When a (010)-oriented surface of Ca2PbO4 [Pbam, no. 55] (film 14.9 angstroms in thickness) is calculated with PBE+D3, the calculated lowest direct band-gap energy E_dir is 1.679 eV.
When Hf3Zr2TiN6 [C2/m] is calculated with PBE (remark: doubtful: it includes the strain energy of another functional's geometry), the E_f is -1.82 eV atom⁻¹.
We ran LDA on a (110)-oriented surface of RuIr [P4/mmm, no. 123] (film 7.7 angstroms in thickness) and found that its DOS near EF (about ±0.2 eV) is 1.291 states/eV per atom.
We ran r2SCAN on a (11-20)-oriented surface of Cs4CdAsP [R3m, no. 160] (film 15.5 angstroms in thickness) and found that its mean NN distance is 3.083 Å, its slab thickness between the outermost nuclei is 12.95 Å and its min. internuclear distance is 2.392 Å.
When a neutral Se-on-S antisite (SeS) in a sheet of GeSSe (48 atoms/cell) is calculated with HSE06@PBE (remark: doubtful), the electron affinity χ is 5.77 eV.
We ran PBE on a (11-20)-oriented surface of Hg2ZnS2Se [P3m1, no. 156] (film 8.3 angstroms in thickness) and found that its electron affinity χ is 4.68 eV.
We ran PET-OMat-S (machine-learned potential) on the (0001) surface of trigonal Te [P3221] (7.9 Å film) and found that its surface energy γ is 0.43 J m-2.
We ran r2SCAN on Sn substituting for Zr in Hf2ZrTi2N5 [R3m] (1 in 4) and found that its DOS near EF (about ±0.4 eV) is 0.337 states/eV per atom.